First-principles data

free-standing (112) slab of tetragonal (P42/nmc) Hf0.5Zr0.5O2 with 7 cation layers, clean slab, Hf and Zr on alternating planes, indexed to a 3.6 × 3.6 × 5.2 Å bulk cell; r²SCAN+rVV10 (remark: not checked against measurements; it may have no barrier to the lower form; only metastable); mean bond length in cation layer 1 (counted from the face with the higher vacuum level): 2.074 Å; mean bond length in cation layer 2 (counted from the face with the higher vacuum level): 2.094 Å; mean bond length in cation layer 3 (counted from the face with the higher vacuum level): 2.138 Å; mean bond length in cation layer 4 (counted from the face with the higher vacuum level): 2.130 Å; mean bond length in cation layer 5 (counted from the face with the higher vacuum level): 2.135 Å; mean bond length in cation layer 6 (counted from the face with the higher vacuum level): 2.092 Å
amorphous In-Zn-O with In:Zn = 1:3, interstitial H (charge -1); r²SCAN (remark: not checked against measurements; a learned potential made the glass; with the core hole its sign may differ; some sites may ionize in a larger cell; some sites aren't minima in HSE06; some sites include a lasting rearrangement of the glass; most sites probably have a lower form); scatter (1σ) of the initial-state O 1s binding-energy shift (among 28 sites, each averaged over the O within 4 Å of the defect, relative to the same atoms without it): 0.07 eV
non-crystalline InGaZnO4 formed by cooling at 3 kelvin per picosecond, O atom (neighbours Ga at 1.95 Å (which has 4 O), In at 2.16 Å (5 O), In at 2.25 Å (5 O), In at 2.34 Å (6 O)), quenched sample no. 7, free of defects, convolved with a 1 eV broadening function, energies calibrated on the observed peak of ZnO; LAK with a full core hole on r²SCAN geometries (remark: such values missed their lab check; a learned potential made the glass); onset of the O K-edge absorption (where the cross-section reaches 0.25 Mb): 532.21 eV; centroid of the O K-edge absorption (over 528 to 548 eV): 537.96 eV; peak energy of the O K-edge absorption (1st of 2 peaks): 533.7 eV; peak energy of the O K-edge absorption (2nd of 2 peaks): 539.3 eV
tungsten hemicarbide (space group P-31m), Sb on the C site, lowest-energy inequivalent site; r²SCAN (remark: not checked against measurements); solution energy (against bulk Sb and diamond): 7.43 eV
zinc-blende CdTe (space group F-43m), Cl on Te's site next to P on Te's site, charge 0, atom: Cd with 1 P at 2.47 Å and 2 Te at 2.83 Å, 2.5 Å from the defect; r²SCAN; Bader charge of Cd (ground state): 0.59 e; change in the Bader charge of Cd (from the perfect crystal): -0.01 e
amorphous mixed oxide of indium, gallium and zinc in the atomic proportions 2:1:3, In atom (bonded to 6 O; 3.56 Å from the defect) at interstitial H (charge +1; as a hydroxyl; nearest metals Zn at 2.4 Å, In at 2.5 Å, Zn at 2.7 Å, In at 2.7 Å and Ga at 3.0 Å); LAK on r²SCAN geometries (remark: such values missed their lab check, which had only other elements; a learned potential made the glass; includes a lasting rearrangement of the glass); quadrupole coupling C_Q of ¹¹⁵In: 285 MHz
gas-phase dissociative ionization e⁻ + Zr(NHtBu)(OMe)3 → Zr(NHtBu)(OMe)2⁺ (rearranged) + OCH3 + 2 e⁻; B2GP-PLYP-D3(BJ)//ωB97X-D3(BJ) (remark: not checked against measurements); thermochemical threshold energy at 0 K: 10.41 eV
fluorine-terminated m-HfO2(001) with a bridging F density of 7.6 nm⁻², N atom (bonded to 2 C and Si, and to Hf of the surface) of intact adsorbed SiMe3(NMe2), θ = 0.95 nm⁻²; r²SCAN+rVV10 (remark: one of several forms of this termination; the surface is metastable, as it has a lower form); bond length N-C: 1.49 Å; bond length N-Si: 1.84 Å; bond length N-Hf (to the surface): 2.49 Å; height above the adsorbate-free surface's top heavy atom: 1.5 Å
Si(100)-2×1 surface saturated with H–Si–Si–OH dimers, all oriented the same way within a row, C atom (bonded to 3 H and N; one of 6 alike) of intact adsorbed Al(NMe2)3, θ = 0.85 nm⁻²; r²SCAN ΔSCF on r²SCAN+rVV10 geometries (remark: its lab check passed, but had no case like this; the surface is metastable, as it has a lower form; at best metastable, as a reacted form is lower); core-level C 1s binding energy (from the vacuum level of the adsorbate-free surface, calibrated to one measured line): 289.76 eV
α-quartz silicon(IV) oxide, complex of F on the O site and Hf on the Si site, charge 0, spin 1/2, about C1 symmetry, nucleus: O with 1 Si at 1.60 Å and 1 Hf at 1.92 Å, 3.55 Å from the atom with the most spin; HSE (remark: this charge is never the stable one); net p spin on the atom (in its PAW sphere): 0.006 electrons
bilayer of GaSe-type Ga2SeTe (Te-Ga-Ga-Se from the bottom) on ZrSe2 sliding from AbC AbbA to AbC BccB stacking, stacking sequence read from the bottom up, capital letters denote anions, lattice-matched by strain; r²SCAN+rVV10 (remark: not checked against measurements); lattice constant: 3.854 Å; biaxial strain of the ZrSe2 layer: 1.65 %; biaxial strain of the GaSe-type Ga2SeTe (Te-Ga-Ga-Se from the bottom) layer: -1.54 %; magnitude of the electrostatic potential step across a lone GaSe-type Ga2SeTe layer on this lattice: 0.336 V
amorphous mixed oxide of indium, gallium and zinc in the atomic proportions 3:1:1, O atom (neighbours Zn at 1.90 Å (which has 4 O), In at 2.09 Å (3 O), In at 2.19 Å (6 O); 3.41 Å from the defect) at an O vacancy with one H 3.6 Å away (charge -1; as H on metal; the missing O was bonded to 3 In; the metals nearest to the vacant site are Ga at 1.7 Å, In at 1.7 Å, In at 2.3 Å, In at 3.1 Å and In at 3.1 Å); r²SCAN ΔSCF (remark: not checked against measurements; a learned potential made the glass; it may ionize in a larger cell; metals trap two of the electrons, and in HSE06 such forms are almost never as stable as charge +1; without the cell's charged background, about 0.2 eV higher per unit of positive charge); core-level O 1s binding-energy shift (relative to its element's mean in the defect-free film): -0.75 eV
chlorine-passivated Si0.5Ge0.5(100)-2×1 surface with a single Cl bonded to every dimer atom, etch step (*Ge)2SiCl2 + H(g) → (*Ge)SiHCl2 + *Ge• (H• breaking the Si-Ge back bond, from the Si side; once the site has reacted with 1 Cl2), 1.22 nm² cell, site where one silicon atom initially has bonds of 2.03 and 2.09 Å to chlorine and 2.37 and 2.43 Å to germanium and loses the 2.43 Å bond; r²SCAN+rVV10 (remark: not checked against measurements; includes the strain of a crowded layer; one random arrangement of the alloy); adsorption energy before reaction (negative if bound): -0.07 eV; reaction energy (from the separated reactants to the product): -1.67 eV; reaction energy (from the separated reactants to the product, at the best site found): -2.35 eV
the reaction Ti(N(CH3)2)2Cl* → Ti(N(CH3)2)2* + Cl* on Si/Ti-terminated C54-TiSi2(131) (axes a < b < c); optB88-vdW//rev-vdW-DF2 (remark: the same calculation in rev-vdW-DF2 missed its lab check; the barrier may be too low, as DFT didn't follow the whole path); activation barrier from the adsorbed reactant: 0.95 eV
CuCl(110), reaction Cu(CH3CN)* + CH3CN(g) → Cu(CH3CN)2* at a top Cu atom (originally bonded to 3 Cl), 1.60 nm² surface cell; RPBE//r²SCAN+rVV10 (remark: not checked against measurements; the whole slab distorted, so it may not be the real surface); reaction energy of the ligand's uptake: 0.01 eV
diamond-cubic germanium (space group Fd-3m), complex of Bi on a lattice site and Ga on a lattice site, at the measured lattice, charge 0, atom: Ga with 3 Ge at 2.40 Å and 1 Bi at 2.68 Å, part of the defect; PBEsol ΔSCF on r²SCAN geometries (remark: such values missed their lab check, which had only other elements; one k-point can split like atoms by about 0.3 eV); core-level Ga 2p binding-energy shift (relative to Ga on Ge's site at charge -1): 0.41 eV
amorphous In-Ga-O with In:Ga = 1:5, Ga atom (bonded to 4 O; 3.71 Å from the defect) (the higher in shift of 2 such) at interstitial H (charge +1; as a hydroxyl; nearest metals Ga at 2.5 Å, Ga at 2.6 Å, In at 2.8 Å, Ga at 2.8 Å and In at 2.9 Å); r²SCAN (remark: not checked against measurements; a learned potential made the glass; without the cell's charged background, about 0.2 eV higher per unit of positive charge; with the core hole its sign may differ); initial-state Ga 1s binding-energy shift (relative to its element's mean in the defect-free film): 0.41 eV; initial-state Ga 1s binding-energy shift (relative to the same atom without the defect): 0.03 eV
a shorted capacitor of polar (Pca21) Hf0.5Zr0.5O2 (111) between Ru(0001) electrodes, 6 cation planes thick, ordered alloy, hcp Ru strained to fit the film, abrupt single-domain model, polarization counted from cubic fluorite, with Ta in place of the metal of the electrode's first plane at its top interface, polarized away from the top interface, at the interface that the polarization points toward; r²SCAN+rVV10 (remark: not checked against measurements; an electrode reconstructed); distance from the film's outermost cations to the electrode's first plane: 2.77 Å; buckling of the electrode's first plane: 0.15 Å; Bader charge of the nearer half of the electrode: -0.88 e/nm²; mean Bader charge of the film's outermost O: -1.27 e; greatest height of the film's O beyond its outermost cations: 0.76 Å
excess Li atom in non-crystalline Ru50Ti50, initial guess: largest voids, structure relaxed, mean across sites; PBEsol on r²SCAN geometries (remark: not checked against measurements; a learned potential made the glass); solution energy (against bulk Li): 0.58 eV
interstitial Ti in a-SiCN:H with 39 at.% H, +2 charge state, Fermi level at the middle of the gap, averaged over supercells using the most stable site in each; r²SCAN+rVV10 on r²SCAN geometries (remark: not checked against measurements; the glass is a bond-switching model; the glass settled further in some cells); solution energy (against bulk Ti): 1.92 eV; solution energy (against a free Ti atom): -2.95 eV
gaseous PH2(OH), name: hydroxyphosphine; binary-encounter-Bethe (BEB) theory on G0W0 levels//ωB97X-D3(BJ) (remark: not checked against measurements); total electron-impact ionization cross section at 100 eV: 6.11 Å²; total electron-impact ionization cross section at 200 eV: 4.84 Å²; total electron-impact ionization cross section at 500 eV: 2.83 Å²; total electron-impact ionization cross section at 1000 eV: 1.71 Å²
amorphous In-Ga-Zn oxide (In:Ga:Zn = 1:4:1), Ga atom (bonded to 5 O; 3.71 Å from the defect) at an O vacancy (charge 0; the missing O was bonded to 3 Ga; nearest metals Ga at 1.4 Å, Ga at 1.7 Å, Ga at 2.0 Å, Ga at 3.3 Å and Ga at 3.7 Å); LAK on r²SCAN geometries (remark: such values missed their lab check; a learned potential made the glass; includes a lasting rearrangement of the glass); quadrupole coupling C_Q of ⁷¹Ga: -18.1 MHz
2D α-In2Se3-like GaInSeTe2 with the bottom-to-top atomic sequence Te-Ga-Se-In-Te, polar starting point (bottom metal in tetrahedra, top metal in octahedra), relaxed; LDA (remark: not checked against measurements); lattice constant: 4.107 Å; thickness between its outer atomic planes: 6.65 Å; height of the middle anion above the metals' mean: 0.362 Å; out-of-plane 2D polarization (positive upward): -9.43 pC/m; electrostatic potential step (vacuum above minus below): -1.065 V
a-Si3N4 surface at coverages of 4.3 nm⁻² for NH2 and 4.3 nm⁻² for NH, C atom (bonded to 2 H and 2 C; one of 2 alike) of intact adsorbed BuNH2, θ = 0.86 nm⁻²; HSE06 ΔSCF on r²SCAN+rVV10 geometries (remark: not checked against measurements; one small patch, and a learned potential made the glass; the surface is metastable, as it has a lower form; a bond of the surface opens); core-level C 1s binding-energy shift (relative to C bonded to 2 H and 2 C in gaseous BuNH2, a mean over 2 such atoms): -0.41 eV